First-principles data

When CdCa2P2 in Cmc21, orthorhombic is calculated with HSE06 hybrid DFT, the HSE06 hole complexity factor is 1.4, the hole mass m_h along the lowest-mass direction with the HSE06 hybrid functional is 0.24 mₑ, the largest principal hole effective mass (HSE06) is 1.50 mₑ, the minimum vertical separation between the two highest valence bands near the VBM (HSE06) is 0.08 eV, the assured hole complexity factor calculated with the HSE06 hybrid functional is 1.4 and the assured DOS mass m_d* for holes from HSE06 is 0.62 mₑ.
When the (110) surface of AlCdCuTe3 in I-42d, tetragonal is calculated with r2SCAN meta-GGA, the ionization energy is 5.13 eV.
When germanium incorporated on the tellurium sublattice (Ge_Te) in ordered CdTe0.5Se0.5 in P-4m2, tetragonal is calculated with the study of a defect (r2SCAN+rVV10, against HSE06's band edges), the formation energy of the defect with the Fermi level at mid-gap, under growth conditions that favour it is 1.96 eV.
When CrPdSbO6 in P42nm, tetragonal is calculated with r2SCAN meta-GGA, the ρ_calc is 6.48 g/cm³, the energy relative to competing phases is 4 meV atom⁻¹ and the atomisation energy per atom is 4.47 eV/atom.